Q: What does r²SCAN+SOC give for Mg2Zn3Ga4 in Fmmm, No. 69?
A: The N(E) within ~0.4 eV of EF is 0.319 states/eV per atom.

Task: estimate the r²SCAN+D3(BJ)-ATM result for TaW4Ge2Si8 in I4/mmm, No. 139.
Answer: N(E) within ~0.4 eV of EF 0.165 states/eV per atom

Q: What does HSEsol give for Pt_Ir in La2MnIr3 in R-3m, No. 166 (1/12 substitution)?
A: The N(E) within ~0.4 eV of EF is 0.493 states/eV per atom, the spin polarization P close to the Fermi level is 4.34 %, the total spin moment per cell is 16.28 Bohr magnetons and the largest local spin magnetic moment μ_spin is 4.158 Bohr magnetons.

Q: What does PBEsol give for Bi_W (site 1 of 2) in NbW2MoS8 in P1, No. 1 (1/6 substitution)?
A: The N(E) within ~0.4 eV of EF is 0.264 states/eV per atom.

Q: What does HSE06 give for Ga_Zn in Ca2Cu4ZnGe3 in P-4m2, No. 115 (1/4 substitution)?
A: The N(E) within ~0.4 eV of EF is 0.325 states/eV per atom.

Q: What does LDA give for Ca6IrAg5 in C2/m, No. 12?
A: The N(E) within ~0.4 eV of EF is 0.564 states/eV per atom.

Q: What does r²SCAN+rVV10 give for Zn substituting for Al in La6Al2NO in Fm-3m (1 in 8)?
A: The N(E) within ~0.4 eV of EF is 0.553 states/eV per atom.

Task: estimate the r²SCAN result for Sb_Bi in Nb3Bi in Pm-3n, No. 223 (1/8 substitution).
Answer: N(E) within ~0.4 eV of EF 0.575 states/eV per atom